Simulation summary

| Compound | Space group | System | Method | Remark | Result | expt. |
|---|---|---|---|---|---|---|
| cubic PdPtHfSc | F-43m | neutral Sc on the Hf site, 32-atom supercell | r²SCAN-L | - | density of states within about 0.4 eV of the Fermi level 0.792 states/eV per atom | - |
| lautite (CuAsS) | Pnma | (110) surface, 5.3 Å film | HSE | - | ionization energy 5.79 eV | - |
| Sr2Cu | I4/mcm | (101) surface, 7.7 Å film | GGA-PBEsol | - | work function 2.55 eV | - |
| tetragonal Cu2Ag5 | I4/mmm | - | EAM (force field) | - | volume 15.8 Å³/atom | - |
| Li2PdBr6 | P-31m | sheet, 1 layer | vdW-DF2 | - | electron affinity 6.44 eV | - |
| Fe5Si3 | P63/mcm | Mo substituting for Si, 1 in 12 | GGA-PBEsol | - | density of states within about 0.4 eV of the Fermi level 0.842 states/eV per atom; spin polarisation near the Fermi level -31.10 %; net spin moment of the cell 27.14 μB; largest spin moment on one atom 1.758 μB | - |
| rhombohedral Ga3Co4Fe | R-3m | Ir substituting for Co (8-fold site), substitution level 1/16 | r²SCAN | - | lattice constant a 4.040 Å; lattice constant c 19.93 Å; mean distance from the doped site to its 8 nearest neighbours 2.534 Å; change in volume per atom 1.514 % | - |
| triclinic TiZnO3 | P-1 | neutral Zn vacancy defect, 30-atom supercell | HSE | - | calculated widest gap near the Fermi level 2.353 eV; calculated gap between filled and empty levels 2.259 eV; net spin moment of the cell 2 μB; largest spin moment on one atom 0.806 μB | undoped TiZnO3 (R-3): band gap 3.1 eV |
| tetragonal Al2ScLa(110) surface | P4/mmm | 10.0 Å thin film | r²SCAN | - | work function 2.92 eV | - |
| tetragonal TaSrNO2 | I4cm | neutral N vacancy defect, 40-atom simulation cell, with respect to the elemental phases | rVV10 | doubtful: it includes the strain energy of another functional's geometry | formation energy 3.37 eV | - |
| orthorhombic VMg3O4 | Cmmm | Li substituting for Mg (site 1 of 2), substitution level 1/12 | HISS | doubtful | calculated widest gap near the Fermi level 1.195 eV | - |
| monoclinic CoZr2Ge(001) surface | P2_1/m | 6.9 Å thin film | r²SCAN | - | calculated band gap 0.00 eV | - |
| Co2Ge3 | C2/c | (010) surface, 4.9 Å film | HSE | doubtful: it includes the strain energy of another functional's geometry | surface energy 1.17 J/m2 | - |
| Y2RhSi3 | P63/mmc | Ta substituting for Y (next to 12 Si), 1 in 8 | PET-MAD-S 1.6 (machine-learned potential) | - | substitution energy 2.81 eV | - |
| tetragonal SrRbCl2Br | P4/mbm | - | PET-OMAD-S (machine-learned potential) | - | elastic constant C44 7.02 GPa; Poisson's ratio (Hill average) 0.301; longitudinal speed of sound in a polycrystal 3.253 km/s; transverse speed of sound in a polycrystal 1.734 km/s; elastic Debye temperature 177.5 K | - |
| tetragonal Co3Ti2Y(110) surface | P4/mmm | 10.5 Å thin film | r²SCAN+rVV10 | - | work function 3.76 eV | - |